| Compound | Space group | Case | Method | Remark | Result |
|---|---|---|---|---|---|
| Ba2Lu2O5 | Ima2 | N substituting for O (site 1 of 3), 1 in 20 | DFT-r2SCAN | - | net magnetic moment of the simulation cell (spin only) 1 μB; maximum atom-resolved spin moment 0.702 μB |
| B-Ta2O5 | - | zinc at the tantalum position, 1 in 12 | DFT-r2SCAN | doubtful: two programs disagree under PBEsol | net magnetic moment of the simulation cell (spin only) 3 μB |
| La3SbO3 | P-1 | germanium at the antimony position, 1 in 4 | DFT (LDA) | doubtful | net magnetic moment of the simulation cell (spin only) 0.011 μB; maximum atom-resolved spin moment 0.003 μB |
| AgCuF6 | P312 | neutral O interstitial, 24-atom cell | DFT-r2SCAN | - | net magnetic moment of the simulation cell (spin only) 0.000 μB |
| ordered Cs1.5K0.5S | P-4m2 | neutral potassium vacancy defect, 24-atom cell | r²SCAN+rVV10 | - | net magnetic moment of the simulation cell (spin only) 1 μB; maximum atom-resolved spin moment 0.168 μB |
| TiWNiCu | P4mm | platinum at the copper position, 1 in 8 | DFT-PBEsol | doubtful | net magnetic moment of the simulation cell (spin only) 0.000 μB |
| monoclinic BaIrO3 | C2/m | cobalt at the iridium position (site 2 of 4), 1 in 6 | HSEsol | - | net magnetic moment of the simulation cell (spin only) 4 μB; maximum atom-resolved spin moment 0.824 μB |
| SrPbSe2 | P4/mmm | bismuth at the lead position, 1 in 8 | mBJ | doubtful: the moment doesn't fit the electron count, so bands are partly filled on this k-mesh | net magnetic moment of the simulation cell (spin only) 0.502 μB; maximum atom-resolved spin moment 0.220 μB |
| ordered Cd0.75Zn0.25S | P3m1 | manganese at the zinc position (site 1 of 2), 1 in 6 | DFT-r2SCAN | - | net magnetic moment of the simulation cell (spin only) 5 μB; maximum atom-resolved spin moment 4.412 μB |
| Mn2FeNi | I-4m2 | tungsten at the manganese position (site 1 of 2), 1 in 16 | DFT-r2SCAN | doubtful: a reported test of magnetic order or of stability may not show what is said of it | net magnetic moment of the simulation cell (spin only) 79.92 μB; maximum atom-resolved spin moment 3.732 μB |
| MgCdSSe | Cm | sodium at the magnesium position (next to 1 S and 3 Se), 1 in 8 | r²SCAN+D3(BJ)-ATM | doubtful: the moment doesn't fit the electron count, so bands are partly filled on this k-mesh | net magnetic moment of the simulation cell (spin only) 0.840 μB; maximum atom-resolved spin moment 0.210 μB |
| K2YSbS4 | P2/m | neutral Sb-on-S antisite (next to 2 Sb and 1 Y), 32-atom cell | ωB97X | - | net magnetic moment of the simulation cell (spin only) 1 μB; maximum atom-resolved spin moment 0.185 μB |
| ScTeI | P3m1 | neutral tellurium on the iodine site, 27-atom cell | rVV10 | doubtful | net magnetic moment of the simulation cell (spin only) 0.187 μB; maximum atom-resolved spin moment 0.037 μB |
| CaFe2Ni3 | P6/mmm | Hf substituting for Ca, 1 in 6 | DFT-r2SCAN | doubtful | net magnetic moment of the simulation cell (spin only) 44.13 μB |
| NaSrVF6 | P312 | neutral native strontium interstitial, 27-atom cell | DFT-PBEsol | - | net magnetic moment of the simulation cell (spin only) 8 μB; maximum atom-resolved spin moment 2.088 μB |
| PbVAsO6 | P312 | neutral native vanadium interstitial, 27-atom cell | AM05 | - | net magnetic moment of the simulation cell (spin only) 5 μB; maximum atom-resolved spin moment 1.771 μB |
| corundum-type In2O3 | - | gold at the indium position, 6.25% Au | N12 | - | net magnetic moment of the simulation cell (spin only) 1.999 μB; maximum atom-resolved spin moment 0.792 μB |
| MgNiP2O7 | C2 | nitrogen at the oxygen position (site 1 of 4), 1 in 21 | DFT-PBEsol | doubtful: the moment doesn't fit the electron count, so bands are partly filled on this k-mesh | net magnetic moment of the simulation cell (spin only) 6.85 μB; maximum atom-resolved spin moment 1.698 μB |
| K2NiBr5 | I4mm | neutral H interstitial, 32-atom cell | DFT-PBEsol | - | net magnetic moment of the simulation cell (spin only) 3 μB; maximum atom-resolved spin moment 0.578 μB |
| Ba2LaFeO6 | Fm-3m | neutral O interstitial, 30-atom cell | DFT-r2SCAN | not the ground state | net magnetic moment of the simulation cell (spin only) 9 μB; maximum atom-resolved spin moment 2.546 μB |
| CuSbSe | P2_13 | manganese at the copper position, 25% Mn | DFT-HSE06 | - | net magnetic moment of the simulation cell (spin only) 2.551 μB; maximum atom-resolved spin moment 3.472 μB |
| SnTiO3 | P-1 | gallium at the tin position, 1 in 6 | DFT-r2SCAN | - | net magnetic moment of the simulation cell (spin only) 1 μB; maximum atom-resolved spin moment 0.163 μB |
| lithium niobite (LiNbO2) | - | ruthenium at the lithium position, 1 in 8 | DFT-r2SCAN | - | net magnetic moment of the simulation cell (spin only) 1 μB; maximum atom-resolved spin moment 0.685 μB |
| CuInTe2 | I-42d | W substituting for In, 1 in 8 | DFT-r2SCAN | - | net magnetic moment of the simulation cell (spin only) 1 μB; maximum atom-resolved spin moment 0.747 μB |
| 2H-MoTe2 | P6_3/mmc | lanthanum at the molybdenum position, 1 in 8 | rVV10 | doubtful: the moment doesn't fit the electron count, so bands are partly filled on this k-mesh | net magnetic moment of the simulation cell (spin only) 1.253 μB; maximum atom-resolved spin moment 0.269 μB |
| Hf3ZrS5Te3 | Pm | neutral sulfur vacancy defect (site 3 of 5), 24-atom cell | rVV10 | doubtful: the moment doesn't fit the electron count, so bands are partly filled on this k-mesh | net magnetic moment of the simulation cell (spin only) 1.194 μB; maximum atom-resolved spin moment 0.135 μB |
| KHS | Cmcm | antimony at the sulfur position, 1 in 8 | DFT-PBEsol | - | net magnetic moment of the simulation cell (spin only) 1 μB; maximum atom-resolved spin moment 0.285 μB |
| VSbO5 | C2/c | tin at the antimony position, 1 in 4 | DFT-r2SCAN | - | net magnetic moment of the simulation cell (spin only) 1 μB; maximum atom-resolved spin moment 0.315 μB |
| ScAlO3 perovskite | Pnma | Se substituting for Al, 1 in 8 | TASK | - | net magnetic moment of the simulation cell (spin only) 1 μB; maximum atom-resolved spin moment 0.440 μB |
| Hf2TiS5Se | - | antimony at the hafnium position (next to 6 S) in a sheet, 25% Sb | DFT-r2SCAN | doubtful | net magnetic moment of the simulation cell (spin only) 0.333 μB; maximum atom-resolved spin moment 0.060 μB |
| NiGa2O4 | I41/amd | Ti substituting for Ga, 1 in 8 | DFT-HSE06 | doubtful | net magnetic moment of the simulation cell (spin only) 7 μB; maximum atom-resolved spin moment 1.755 μB |
| SrZrPdTe3 | P2_1/m | iron at the palladium position, 1 in 4 | DFT (LDA) | doubtful: the moment doesn't fit the electron count, so bands are partly filled on this k-mesh | net magnetic moment of the simulation cell (spin only) 2.305 μB; maximum atom-resolved spin moment 2.471 μB |